Calculated properties

[r2SCAN] GaIn₃As₂Sb₂ (space group #38), (010) plane strained biaxially by +1%: strain energy = 1.865 meV per atom, half-trace of the in-plane stress tensor (compression negative) = 0.988 GPa
[MACE-MPA-0 (machine-learned potential)] Sc₃S (space group #63), +3% uniaxial deformation along [010], cell otherwise fixed: strain energy = 4.848 meV per atom, uniaxial stress (+ tensile, − compressive) = 2.562 GPa
[PET-OMat-S (machine-learned potential)] Y₅CsS₈ (space group #12), (001) plane strained biaxially by -1.2%: strain energy = 2.400 meV per atom, half-trace of the in-plane stress tensor (compression negative) = -1.166 GPa
[PBEsol] hexagonal-diamond Ge (space group #194), (112̄0) plane strained biaxially by +4.5%: strain energy = 41.40 meV per atom, half-trace of the in-plane stress tensor (compression negative) = 6.025 GPa
[r2SCAN] face-centered cubic Au, +1.5% biaxial strain in (111), no Poisson relaxation (remark: doubtful): strain energy = 6.819 meV per atom
[rVV10] XeF₄ (space group #87), shear strain of +3% between the [001] and [110] directions: strain energy = 0.230 meV per atom, shearing stress = 0.156 GPa
[CHGNet 0.3.0+D3(BJ) (machine-learned potential)] ZrPbO₃ (space group #38), uniaxially strained by +0.75% along [001]: strain energy = 0.236 meV per atom, uniaxial stress (+ tensile, − compressive) = 0.650 GPa
[r2SCAN] RhNi2Cu2Al5 (space group P4mm), +1% biaxial strain in the (001) plane (remark: doubtful): strain energy = 1.309 meV per atom
[PET-OMat-S (machine-learned potential)] Zr2TiWSi4 (space group Pm), +0.75% biaxial strain in the (001) plane: strain energy = 1.782 meV per atom, half-trace of the in-plane stress tensor (compression negative) = 2.315 GPa
[r²SCAN+D3(BJ)] anti-CdCl2-type Cs₂O, (0001) plane strained biaxially by -1.5%: strain energy = 1.331 meV per atom, half-trace of the in-plane stress tensor (compression negative) = -0.413 GPa
[LDA] rhombohedral Bi₂Te₃, uniaxially strained by +0.8% along [0001]: strain energy = 0.233 meV per atom, uniaxial stress (+ tensile, − compressive) = 0.274 GPa
[PET-MAD-S 1.6 (machine-learned potential)] SnTi₂N (space group #194), (0001) plane strained biaxially by +2%: strain energy = 7.360 meV per atom, half-trace of the in-plane stress tensor (compression negative) = 4.092 GPa
[PET-OMat-S (machine-learned potential)] AlLu₄Mg₃ (space group #123), (001) plane strained biaxially by -1.2%: strain energy = 0.774 meV per atom, half-trace of the in-plane stress tensor (compression negative) = -0.389 GPa
[r2SCAN] NbAlSr₂O₆ (space group #225), (001) plane strained biaxially by -1.5%: strain energy = 6.123 meV per atom, half-trace of the in-plane stress tensor (compression negative) = -5.705 GPa
[PET-OMat-S (machine-learned potential)] Pd₅Co₃ (space group #123), (001) plane strained biaxially by +3%: strain energy = 13.71 meV per atom, half-trace of the in-plane stress tensor (compression negative) = 4.926 GPa
[PBEsol] Mg2C (space group Fm-3m), -2% uniaxial strain along [111]: strain energy = 2.589 meV per atom, uniaxial stress (+ tensile, − compressive) = -3.175 GPa